Mg₂PtGe in P6₃/mmc
functional: r²SCAN
calculated density: 7.46 g cm⁻³
cohesive energy: 3.85 eV/atom
N(EF): 0.18 per eV per atom

Ge₂SeI₂ in Cm
functional: r2SCAN+rVV10
heat of formation: -0.24 eV/atom

LiBH4 in Cc
functional: r2SCAN+rVV10
cell volume per atom: 8.0 Å3/atom

WFeSi in F4̄3m, temperature: 300
functional: Boltzmann equation in PET-MAD, on a structure that the potential relaxed and DFT didn't
wave-like tunneling fraction of κL at 300 K from the Boltzmann transport equation with a machine learning potential: 0.0 %
MLIP-BTE ratio of four-phonon to total scattering for heat-conducting modes at T = 300 K: 3 %
phonon mean-free-path at a normalised accumulated thermal conductivity of 0.5 at 300 K (Peierls–Boltzmann equation, ML interatomic potential): 154.3 nm

Zn₅Al in Cmmm
functional: r²SCAN
magnetic moment per atom: 0.00 Bohr magnetons per atom

α-ZrNI in Pmmn
functional: r²SCAN
effective electron mass mn* in the direction of lowest mass: 0.30 m_0
electron density-of-states effective mass: 1.25 m_0
energy separation to the next conduction band at the CBM: 1.82 eV
smallest vertical gap to the next band up among states near the conduction band edge: 1.70 eV
hole effective mass in the lightest direction: 0.19 m_0
effective hole mass mh* along the direction of largest mass: 1.73 m_0

MnP-type NiGe
functional: r²SCAN
spectral width of the hyperbolic region: 0.00 eV
chroma in the L*a*b* color space: 6
lightness L*: 79
colour coordinate a*: 0.00
colour coordinate b*: 6
smallest eigenvalue of the plasma frequency tensor: 4.61 eV

Na₂LiAuTe₂ in P6̄m2
functional: r2SCAN+rVV10
cell volume per atom: 25.3 Å3/atom

Pb₅Ta₄O₁₅ in C2
functional: HSE06, of the electrons alone, at long wavelengths
linear birefringence: 0.098
optical index n: 2.291

NaSi₅BO₁₂ in P2₁
functional: HSE06
computed electronic band gap: 7.33 eV

Na₂MgSn₅ in I4̄2d
functional: r²SCAN
heat of formation: -0.19 eV/atom

Sn₂Ge₃O₈ in R3̄m
functional: r²SCAN
cell volume per atom: 15.7 Å3/atom

Cr₂Se₃ in P6₃/mcm
functional: r2SCAN+rVV10
magnetic moment per atom: 0.00 Bohr magnetons per atom

Tc₂Os in P6₃/mmc
functional: r²SCAN
heat of formation: -0.05 eV/atom

RaAc3 in Pm-3m
functional: r²SCAN
cell volume per atom: 49.8 Å3/atom

PbAcSnF₇ in R3m
functional: r2SCAN+rVV10
heat of formation: -3.32 eV/atom

CsBeBr₃ in Immm
functional: r2SCAN+rVV10
cell volume per atom: 31.9 Å3/atom

Ge3Cl4F4 in C2
functional: r2SCAN+rVV10
heat of formation: -1.70 eV/atom

BaI₄ in P2₁
functional: r²SCAN
calculated density: 4.63 g cm⁻³
energy above the convex hull of competing phases: 16 meV/atom
cohesive energy: 2.65 eV/atom

SbOBr in P2₁/m
functional: HSE06
computed Eg (direct): 2.61 eV

Li(NH₃)I in Cmc2₁
functional: at 532 nm, r2SCAN carried to HSE06's gap by Miller's rule
max. d_SHG (all polarizations parallel, λ = 532 nm): 2.03 pm/V
Kurtz–Perry effective NLO coefficient dKP at a fundamental wavelength of 532 nm: 1.15 pm/V
squared phase-matched non-linear coefficient over refractive index cubed at 532 nm: 0.00 pm²/V²
largest phase-matchable effective SHG coefficient at 532 nm: 0.00 pm/V

Rb₂Sn₂O₃ in R3̄m
functional: HSE06
static k value: 9.7

AsPSe₃ in P3, gap: HSE06, wavelength: 589, thickness: 50
functional: r2SCAN with independent particles and HSE06's gap, at long wavelengths
long-wavelength refractive index (IPA): 3.22
IPA birefringence Δn(0) in the static limit: 0.308

Na₂CN in R3m
functional: r2SCAN+rVV10
heat of formation: -0.13 eV/atom